Computed values

formula	symmetry	case	theory	mean distance to the closest neighbouring atom [Å]	Pb-site bond length averaged over the 6 nearest neighbours [Å]
PbMg3S4	Pm-3m, #221	using the Mg3CdS4 cell parameters	DFT-PBE	2.655	2.655